Calculated properties

## anti-NiAs-type NbN, -0.75% strain applied along the [1-100] axis
WC+SOC results
DOS within ~0.2 eV of E_F: 0.208 states/eV per atom
average electron speed at the Fermi level: 4.406 10⁵ m/s

## PtIr3 [Cmmm]
GGA-PBEsol results
volume: 14 Å3/atom

## InGaSb2 [I-42d]
PET-MAD-S 1.6 (machine-learned potential) results
C44: 32.50 GPa
highest Γ-point phonon frequency of the simulation cell: 209.3 cm^-1
VRH Poisson's ratio: 0.267
calculated Vickers hardness (empirical relation): 3.712 GPa
polycrystalline P-wave velocity: 3.723 km s⁻¹
S-wave velocity of the polycrystalline material: 2.098 km s⁻¹

## In5NP3As [Imm2, #44]
r2SCAN+D3(BJ) results
formation energy from the elements: -0.2 eV atom⁻¹

## TiVW [P4/nmm, #129]
GGA-PBEsol results
electrical resistivity at 300 K: 43 μΩ·cm

## CsRbPb2STe2 [Cm, #8], +1.8% shear deformation between [001] and [010]
r2SCANh results
calculated direct gap E_g,dir: 1.965 eV

## In2S3 [C2/m, #12], (001) biaxial strain, ε = +1%
HSE results
calculated direct gap E_g,dir: 1.858 eV
lab value: unstrained In2S3 (β, I41/amd): smallest direct gap = 2.0 eV (300 K, optical)

## V3W5 [Im-3m]
N12 results
DOS within ~0.2 eV of E_F: 0.558 states/eV per atom

## hcp Sc [P63/mmc, #194]
GGA-PBEsol results
DOS within ~0.4 eV of E_F: 1.699 states/eV per atom
G_H: 34.44 GPa
VRH Young's modulus: 86.11 GPa
C11: 107.0 GPa
C12: 39.08 GPa
C13: 29.84 GPa
lab value: shear modulus = 29.4 GPa (α, hcp, 300 K), Young's modulus = 79 GPa, C11 = 99.3 GPa (α, hcp, 300 K), C12 = 45.7 GPa (α, hexagonal close-packed, single crystal, 293 K, adiabatic), C13 = 29.4 GPa (α, close-packed hexagonal, single crystal, 300 K)

## SeOF2 [Pca21, #29], at 4 gigapascals
r2SCAN+D4 results
calculated band gap: 4.1 eV

## Rb2LiIrBr6 [P-3m1, #164]
TM results
m_e*: 0.91 m₀

## Ag2SnSTe2 [P3m1, #156]
HSE results
volume: 24 Å3/atom